First-principles data

ordered Zr₀.₅Ti₀.₅Se₂ (P3̄m1) by GGA-PBE → electronic DOS in a window of about ±0.2 eV centered on the Fermi energy 0.226 states/eV per atom
LuSc₂LaO₆ (R3) by r2SCAN+D3(BJ)-ATM → volume 13 Å3/atom
Zr₃SrBa₂O₉ (Pmm2) by SevenNet-l3i5 (machine-learned potential) → VRH shear modulus G 79.25 GPa, polycrystalline Young's modulus (Hill) 200.7 GPa, Poisson's ratio (Voigt–Reuss–Hill average) 0.266, aggregate compressional wave velocity VP 6.625 km/s, transverse sound velocity vt of the polycrystalline aggregate 3.739 km/s, Debye temperature from elastic wave velocities 499.5 K
Zr2Nb3C2N3 (Cm), +3% uniaxial strain along [100] by r²SCAN (remark: doubtful: it includes the strain energy of another functional's geometry) → energy difference ΔE with respect to the unstrained lattice 6.667 meV/atom
GaLuO₃ (P6₃cm) by GGA-PBEsol → B0 177 GPa
AlGaInP₃ (P3m1) by GGA-PBEsol → hole effective mass mh* harmonically averaged over directions 0.238 m0, VRH shear modulus G 41.98 GPa, polycrystalline Young's modulus (Hill) 106.8 GPa, elastic stiffness constant C11 140.2 GPa, elastic stiffness constant C12 49.22 GPa
Hf₂BiLiO₆ (Fm3̄m) by MACE-MPA-0 (machine-learned potential) → ΔHf -2.6 eV per atom
ordered Zr₀.₅Ti₀.₅O₂ (P4̄m2), at 2 gigapascals by RPBE (remark: doubtful) → average electron effective mass 1.04 m0